DFT results

Formula & Space group & Case & Method & Remark & Result \\
\hline
substitutional Ta on the W sublattice at the (211) twin boundary in C11b WSi2 & - & most stable site, solute coverage of 1 atom per 0.85 nm² & r²SCAN & - & distance between the tantalum solute and its closest silicon neighbor 2.49 Å; distance between the tantalum solute and its closest tungsten neighbor 3.30 Å; atoms-in-molecules (AIM) charge of the Ta solute atom 0.88 e; Voronoi volume of the Ta solute 14.6 Å^3 \\
metathesis reaction Rh(CH2CHCH2)(CO)2 + In(CH3)3 → Rh(CH3)(CO)2 + In(CH2CHCH2)(CH3)2 in the gas phase & - & - & ωB97M-V//ωB97X-D3(BJ) & not checked against measurements; the saddle lies below the separated products & activation enthalpy at 298 K relative to the separated reactants on the singlet surface 39.8 kJ mol⁻¹ \\
ZnInGaO4 & R3m & arsenic dopant on an indium site, ordered model, charge q = 0, n_def = 1×10²⁰ cm⁻³ & HSE06 (partly with r²SCAN force constants) + T-matrix and Boltzmann transport & the same calculation in r2SCAN missed its lab check; the real, disordered material conducts heat much less well & c-axis lattice thermal conductivity κ_L at 300 K 15.8 W/m·K \\
ZnO & - & bismuth dopant on a zinc site, spin-polarized, total moment 1 μB at charge state +2 and 0 μB at charge state +1 & r²SCAN & one charge would lose its carrier to a band; from an extrapolated curve; such values missed their lab check & energy released on relaxing charge state +2 from the equilibrium geometry of charge state +1 to its own 0.48 eV; HR factor, q = +2, starting at the q = +1 geometry 11 \\
RuTi & Pm-3m & Ag migration by the vacancy mechanism, on Ti's site, paired with a vacancy of Ti, rich limits set by the pure elements or spontaneous vacancies, ignoring other compounds & optB86b-vdW on r²SCAN geometries & the same calculation in r2SCAN missed its lab check; may not be converged with the cell's size; an upper bound; diffusion in real samples may be far faster & diffusion activation energy at the equilibrium vacancy concentration under Ru-rich conditions 4.89 eV; diffusion activation energy at the equilibrium vacancy concentration under Ti-rich conditions 6.42 eV \\
amorphous InGaZnO_x (In/Ga/Zn molar ratio 2/1/3) & - & O atom (bonded to 2 In and 2 Zn at 1.96 to 2.25 Å), sample 3, generated by quenching, no defect introduced & HSE06 on r²SCAN geometries & such values missed their lab check; a learned potential made the glass & ¹⁷O quadrupole coupling C_Q (eQV_zz/h) 2.93 MHz \\
MgO & - & defect pair of a magnesium vacancy and a scandium dopant on a magnesium site, charge 0, spin 1/2, about Cs symmetry, nucleus: Sc with 6 O at 2.03 to 2.18 Å, part of the defect, 4.59 Å from the atom with the most spin & DD-PBE0 on HSE06 geometries & not checked against measurements; HSE06, which gave the structure, may spread the hole too far & e²qQ/h of ⁴⁵Sc 8.77 MHz \\
wet-etch step in which aqueous HF2⁻ breaks the Ge-Si bond of the SiGe cluster model GeH2F-SiH3 & - & microsolvated by 3 extra waters, 1 mol/L etchant, associative route & ωB97M-V/SMD//B3LYP-D4 & this method missed its lab check & Gibbs energy change ΔG for forming the prereaction complex from the separated reactants at 25 °C 13.1 kJ mol⁻¹; ΔG for forming the first intermediate, an adduct, from the separate reactants at 25 °C 15.1 kJ mol⁻¹; Gibbs free energy of the second intermediate (bond cleaved, new group on the central atom) relative to the separated reactants at 25 °C 148.2 kJ mol⁻¹; relative free energy of the product complex (PC) at 25 °C, with the sum of the isolated reactants set to zero -19.7 kJ mol⁻¹ \\
GaN & - & defect pair of a nitrogen vacancy and a manganese dopant on a gallium site, charge -1, spin 2, about C1 symmetry, nucleus: Ga with 3 N at 1.97 to 2.02 Å, 2.76 Å from the atom with the most spin & HSE06 & may be spin-contaminated & ⁶⁹Ga nuclear quadrupole coupling eQV_zz/h 13.5 MHz; electric field gradient asymmetry parameter 0.52; spin-up minus spin-down electron count in the atom's Voronoi cell -0.217 electrons; local s-channel spin population (PAW-sphere projection) -0.083 electrons; p-projected spin magnetization within the atom's PAW sphere -0.081 electrons \\
bond-breaking step HCOOH* → CHOH* + oxygen adatom on ruthenium (0001) with a preadsorbed CH2CHCHCH2 density of 2.0 nm⁻² & - & 1.02 nm² surface supercell & harmonic transition-state theory on RPBE//rev-vdW-DF2 & any barrier to entering the layer is left out & log10 of the probability of reaction per impinging gas molecule at 300 °C, provided the layer does not block it -12.9 \\
Zr-O bond scission in Zr(OH)3-OSi(OH)3 (Zr silicate cluster model) by H2O2 in water without O-O bond cleavage & - & plus 3 explicit H2O, etchant conc. 1 M, route beginning with attachment of the incoming group to the metal & PBE0-D3(BJ)/SMD//B3LYP-D4 & this method missed its lab check; includes the metal's uptake of water; the metal may hold too few waters; forms with a further bridge, which can be much lower, were left out & Gibbs energy change ΔG for forming the prereaction complex from the separated reactants at 25 °C -26.1 kJ mol⁻¹; ΔG(separated reactants → TS3) at 25 °C with 2 H transfers in TS3 -21.1 kJ mol⁻¹ \\
bulk SnO2 (P42/mnm) in which Se substitutes for 4.17 mol% of the Sn (dopant density 1.1×10²¹ cm⁻³) & - & periodic neutral impurities, r2SCAN lattice of the undoped host, spin-orbit coupling neglected & r²SCAN & not checked against measurements; one dopant per cell can't show mixed charge states & no. of free carriers per dopant (host conduction or valence band) 0.00 \\